Calculated properties

Within r²SCAN, HfRh2 [Cmmm] is found to have a density of 13.54 g/cm³, an energy above competing phases of 6 meV/atom, a cohesive energy of 6.63 eV/atom and a states at Fermi level of 0.58 per eV per atom.
CaGa4O7 [C2/c] was studied in r²SCAN, where its density equals 4.41 g/cm³, its energy above competing phases equals -2 meV/atom and its cohesive energy equals 5.08 eV/atom.